## bare (-111) surface of monoclinic ZrO2, surface Zr atom (bonded to 6 O, and to O of the adsorbate; 0.8 Å below the adsorbate-free surface's top heavy atom; one of 2 alike) beside intact adsorbed acetic acid, adsorption density 0.75 nm⁻²
HSE06 ΔSCF on r²SCAN+rVV10 geometries results
remark: its lab check passed, but had no case like this; at best metastable, as a reacted form is lower; less sure for a transition metal in a compound
XPS chemical shift of Zr 3d5/2 from the substrate component: -0.09 eV